DFT results

With CCSD(T)//PBE0-D3(BJ), we obtain for the gas-phase reaction TiCl(NMe2)3 → Ti(NMe2)3 + Cl a bond dissociation enthalpy at 298 K of 487.9 kJ/mol.

With PBE0-D3(BJ), we obtain for the gas-phase reaction Fe(vtms)(CO)4 → Fe(vtms)(CO)3 + CO (vtms: vinyltrimethylsilane) (remark: this method missed its lab check; a ground state's spin is unsure) a bond dissociation enthalpy at 298 K of 136.1 kJ/mol and a reaction entropy at 298 K and 1 bar of 149 J/(mol K).